First-principles data

Calculations on gaseous Ni(O)H (name: hydridooxonickel) with ωB97M-V without VV10//ωB97X-D3(BJ) (remark: not checked against measurements; a ground state's spin is unsure) yield an isotropic static electronic polarizability of 4.84 Å³.